Calculated properties

According to PBEsol Born charges, the cell's unreacted O-H bonds (17, held in place) around the step O-HfCl3* + H2O → O-HfCl2(OH)* + HCl (earlier: HfCl4 binds at O-H and loses Cl as HCl) on hydroxylated α-Al2O3(0001), with 15.3 bridging OH per nm² (1.4 nm² cell) (remark: not checked against measurements; the product may have lower forms; rough, from few k-points) has a summed infrared intensity of their stretches (after the step, field normal to the surface) of 290 km/mol.